DFT results

C2H8NO5P (space group P21/c) by r2SCAN+rVV10 => nearest neighbours (H–N) 1.02 Å, nearest neighbours (H–O) 1.02 Å, nearest neighbours (C–H) 1.09 Å, nearest neighbours (C–O) 1.22 Å, nearest neighbours (P–O) 1.50 Å
Sc6Rh2Sn (space group Immm) by DFT-r2SCAN => nearest neighbours (Sc–Rh) 2.54 Å, nearest neighbours (Sc–Sn) 2.96 Å
bismuth selenide (Bi2Se3) (space group C2/m) by r2SCAN+rVV10 => nearest neighbours (Bi–Se) 2.71 Å
tantalum molybdenum selenide (Ta4MoSe10) (space group R3m) by r2SCAN+rVV10 => nearest neighbours (Mo–Se) 2.55 Å, nearest neighbours (Ta–Se) 2.59 Å
niobium palladium silicide (NbPdSi) (space group Pnma) by DFT-r2SCAN => nearest neighbours (Pd–Si) 2.42 Å, nearest neighbours (Nb–Si) 2.69 Å
Y3BC3 (space group Cmcm) by DFT-r2SCAN => nearest neighbours (B–C) 1.45 Å, nearest neighbours (Y–C) 2.35 Å
Cs2GeI2Cl4 (space group I4/mmm) by r2SCAN+rVV10 => nearest neighbours (Ge–Cl) 2.33 Å, nearest neighbours (Ge–I) 2.71 Å, nearest neighbours (Cs–Cl) 3.69 Å
La3Rh2Ge4 (space group C2/m) by DFT-r2SCAN => nearest neighbours (Rh–Ge) 2.43 Å, nearest neighbours (La–Ge) 3.15 Å, nearest neighbours (La–Rh) 3.19 Å